First-principles data

crystal; space group; method; result
BaAu2In2; I4/mmm; r2SCAN meta-GGA; "5p-projected electron count per Ba site in the occupied bands 6.0; barium 5p band centre (filled states only, Fermi level at zero) -13.71 eV; 5d-projected electron count per Au site in the occupied bands 9.7; gold 5d band centre (filled states only, Fermi level at zero) -4.64 eV; 5s-projected electron count per In site in the occupied bands 1.4; indium 5s band centre (filled states only, Fermi level at zero) -5.33 eV"
CaLa3Bi4; Pm-3m; r2SCAN+rVV10; formation energy per atom -1.15 eV per atom
Li5NCl2; R-3m; GW (G0W0 from r2SCAN); "calculated minimum direct band gap 4.05 eV; QP weight at the VBM 0.75; quasiparticle renormalization factor Z at the CBM 0.83"
La8AsP3S4; R-3m; r2SCAN+rVV10; "average QTAIM atomic volume of La 22.6 Å^3; average QTAIM atomic volume of As 33.4 Å^3; average QTAIM atomic volume of P 31.8 Å^3; average QTAIM atomic volume of S 29.5 Å^3"